First-principles data

[r2SCAN+rVV10] isolated slab with 8 metal-atom layers built from bulk ferroelectric Pca21 HfO2 in the (101) orientation, c-axis polarization, substitution of 2 F for one O on both sides of the slab (3 per side, cell area 36 Å²) (remark: not checked against measurements; it may have no barrier to the lower form; only metastable): vacuum level of the positively polarized surface relative to the negatively polarized surface = -1.59 eV, ionisation energy change ΔIE from the bare film (bulk band-edge reference, two-face average) = 2.90 eV
[r2SCAN on r2SCAN+rVV10 geometries] isolated slab with 12 metal-atom layers built from bulk ferroelectric Pca21 Hf0.5Zr0.5O2 in the (011) orientation, P ∥ c, alternating Hf/Zr planes, 1 × (OH⁻ on the P+ face, H⁺ on the P− face) adsorbed per 37 Å² (remark: not checked against measurements; sensitive to the arrangement of H): vacuum level of the positively polarized surface relative to the negatively polarized surface = 1.40 eV